Calculated properties

Crystal  Symmetry  Theory  Result
Sc3Cu8Ag  No. 156  r²SCAN  plasma frequency 3.28 eV; rms Fermi velocity ⟨v_F²⟩^(1/2) 2.98 ×10⁵ m/s; ρ·λ 14.8 ×10⁻¹⁶ Ω m²; smallest intraband plasma frequency 2.62 eV; largest principal value of ωp 3.56 eV; ρλ product along the best axis 12.7 ×10⁻¹⁶ Ω m²
CoIr5  No. 189  r²SCAN  plasma frequency 3.76 eV; rms Fermi velocity ⟨v_F²⟩^(1/2) 3.02 ×10⁵ m/s; ρ·λ 11.3 ×10⁻¹⁶ Ω m²; smallest intraband plasma frequency 3.41 eV; largest principal value of ωp 3.93 eV; ρλ product along the best axis 10.5 ×10⁻¹⁶ Ω m²
Hf2VZn  No. 123  r²SCAN  abs. cross section per particle volume (small sphere in water, 400–700 nm) 12 μm²/μm³; abs. cross section per particle volume (small sphere in water, 700–1350 nm) 5.5 μm²/μm³
cubic ScB12  -  r²SCAN  DOS at the Fermi level 0.078 per eV per atom
Ti6CoZn5  Immm  r²SCAN  ΔHf -0.25 eV per atom
Hf6C2N3  No. 162  r²SCAN  imaginary part of the interband dielectric function at 3 eV 9.6; imaginary part of the interband dielectric function at 5 eV 8.5
Mg8RuGa2  No. 12  r²SCAN  energy width ΔE of the hyperbolic window 0.00 eV; average interband ε₂ between 800 and 2500 nm 37
FeCo3  No. 123  r²SCAN  ρλ figure of merit along the worst transport axis 9.92 ×10⁻¹⁶ Ω m²; transport spin polarisation 54 %
Rb3Sr2PaS6  C2/m  r2SCAN+rVV10 shifted to the HSE06 gap  direct-transition absorption onset at α = 1 × 10⁴ cm⁻¹ 3.73 eV; computed excess of the optical onset over the energy gap 0.27 eV; direct-transition absorption onset at α = 10 × 10⁴ cm⁻¹ 3.79 eV; direct optical absorption coefficient α at λ = 589 nm 0.00 per μm; η_max of an ideal 0.5 μm thick solar cell (direct transitions only) 0.8 %
Pd12AlSn3  No. 123  r²SCAN  real permittivity ε′ at 633 nm -6.9; Im(ε) at 633 nm 32
K2CdZnAs2  No. 72  r2SCAN+rVV10  me* 0.24 m₀
PrCoC2  No. 9  r²SCAN  dNN(C–C) 1.37 Å; nearest-neighbour bond length d(Co–C) 1.94 Å; nearest-neighbour bond length d(Pr–C) 2.73 Å
Ba3In2Al3  No. 194  r²SCAN  ρλ figure of merit along the worst transport axis 42.9 ×10⁻¹⁶ Ω m²
AgAu6In  Amm2  r²SCAN  bulk modulus B0 134 GPa
Mg4SnN4  No. 2  r²SCAN  B/G 1.68; speed of sound (longitudinal) 7.30 km/s; transverse elastic wave velocity vt 4.21 km/s; mean acoustic wave velocity 4.67 km/s; Debye temperature (ΘD) 597 K; lower limit of lattice thermal conductivity 1.6 W/(m·K)
CsRb2Ga9  No. 119  r2SCAN shifted to the HSE06 gap  refractive index extrapolated to infinite wavelength 5.02; optical dielectric constant 25.3; RI at 589 nm 4.76; static electronic birefringence 0.518; Δn at 589 nm 1.458; direct-transition absorption onset at α = 1 × 10⁴ cm⁻¹ 0.73 eV